First-principles data

With hybrid DFT (HSE06), we obtain for K2(ClF4)(HF2) [P21/c] a calculated band gap of 5.94 eV.